First-principles data

Compound  System  Method  Remark  Thermochemical threshold energy at 0 K [eV]
gas-phase ion-pair formation e⁻ + Sb(iPr)Cl2 → Sb(iPr)Cl⁺ + Cl⁻ + e⁻  -  B2GP-PLYP-D3(BJ)//ωB97X-D3(BJ)  not checked against measurements  7.62
the gas-phase dissociative electron attachment e⁻ + SnCl4(py) → SnCl3(py)⁻ (as loosely held pieces) + Cl  py: pyridine  PBE0-D3(BJ)//ωB97X-D3(BJ)  not checked against measurements  -0.23
gas-phase dissociative electron attachment e⁻ + W(OMe) → W + OCH3⁻  -  B2GP-PLYP-D3(BJ)//ωB97X-D3(BJ)  not checked against measurements; includes a large, rough spin-orbit shift; a ground state's spin is unsure  2.73
gas-phase dissociative ionization e⁻ + SnH2(OMe)2 → SnH2(OMe)⁺ + OCH3 + 2 e⁻  -  CCSD(T)//ωB97X-D3(BJ)  not checked against measurements  10.76
gas-phase ion-pair formation e⁻ + AlCl3(NMe3) → AlCl2(NMe3)⁺ + Cl⁻ + e⁻  -  B2GP-PLYP-D3(BJ)//ωB97X-D3(BJ)  not checked against measurements  7.61
gas-phase dissociative ionization e⁻ + B(iPr)Cl2 → B(iPr)Cl + Cl⁺ + 2 e⁻  -  r2SCAN-D4//ωB97X-D3(BJ)  not checked against measurements  18.12
gas-phase ion-pair formation e⁻ + Ru(PhEt)(cod) → Ru(PhEt)⁻ + cod⁺ + e⁻  PhEt: ethylbenzene, cod: 1,5-cyclooctadiene  PBE0-D3(BJ)//ωB97X-D3(BJ)  not checked against measurements  11.60
the gas-phase ion-pair formation e⁻ + SiMeBr → SiMe⁺ + Br⁻ + e⁻  -  ωB97M-V//ωB97X-D3(BJ)  not checked against measurements  7.42
gas-phase dissociative electron attachment e⁻ + BH2(NEtMe) → BH(NEtMe)⁻ + H  -  ωB97M-V//ωB97X-D3(BJ)  not checked against measurements  4.60
gas-phase dissociative electron attachment e⁻ + AsH(tBu) → As(tBu)⁻ + H  -  ωB97M-V//ωB97X-D3(BJ)  not checked against measurements  2.01
the gas-phase dissociative electron attachment e⁻ + GaMe2(SiMe3) → GaMe2 + SiMe3⁻  -  PBE0-D3(BJ)//ωB97X-D3(BJ)  not checked against measurements  2.13
gas-phase dissociative electron attachment e⁻ + Si(NMe2) → Si + NMe2⁻  -  CCSD(T)//ωB97X-D3(BJ)  not checked against measurements  3.43
electron-induced fragmentation of gas-phase IBr into Br⁺, a neutral iodine atom and 2 outgoing electrons  -  ωB97M-V//ωB97X-D3(BJ)  not checked against measurements  13.31
the gas-phase dissociative ionization e⁻ + CH2FCHF2 → CHF2CH2⁺ (rearranged) + F + 2 e⁻  parent molecule: 1,1,2-trifluoroethane  PBE0-D3(BJ)//ωB97X-D3(BJ)  -  12.17
gas-phase dissociative ionization e⁻ + InH2Ph → InHPh⁺ + H + 2 e⁻  -  PBE0-D3(BJ)//ωB97X-D3(BJ)  not checked against measurements  9.03
the gas-phase dissociative ionization e⁻ + Mo(NtBu)Br → MoBr + NtBu⁺ (rearranged) + 2 e⁻  -  ωB97M-V//ωB97X-D3(BJ)  not checked against measurements  10.44
gas-phase dissociative ionization e⁻ + HfF4(py) → HfF3(py)⁺ + F + 2 e⁻  py: pyridine  ωB97M-V//ωB97X-D3(BJ)  not checked against measurements  12.21
the gas-phase dissociative ionization e⁻ + MoCpMe → MoMe + Cp⁺ + 2 e⁻  -  CCSD(T)//ωB97X-D3(BJ)  not checked against measurements; a large triples correction  11.87
gas-phase electron–SiH2I collision process yielding the SiH2⁺ fragment ion, a neutral I atom and 2 free electrons  -  B2GP-PLYP-D3(BJ)//ωB97X-D3(BJ)  not checked against measurements  11.24
ionizing collision of an electron with a free MoH4 molecule producing MoH3 + H⁺ + 2e  -  ωB97M-V//ωB97X-D3(BJ)  not checked against measurements  15.90
gas-phase dissociative ionization e⁻ + P(iPr)Cl2 → PCl2⁺ + iPr + 2 e⁻  -  B2GP-PLYP-D3(BJ)//ωB97X-D3(BJ)  not checked against measurements  11.36
ionizing collision of an electron with a free CH3CCl3 molecule producing CCl3CH2 + H⁺ + 2e  parent molecule: 1,1,1-trichloroethane  PBE0-D3(BJ)//ωB97X-D3(BJ)  -  17.86
gas-phase ion-pair formation e⁻ + TiCp(NH2)3 → Ti(NH2)3⁺ + Cp⁻ + e⁻  -  PBE0-D3(BJ)//ωB97X-D3(BJ)  not checked against measurements  7.84
gas-phase dissociative ionization e⁻ + InEtCl → InEt + Cl⁺ + 2 e⁻  -  PBE0-D3(BJ)//ωB97X-D3(BJ)  not checked against measurements  15.95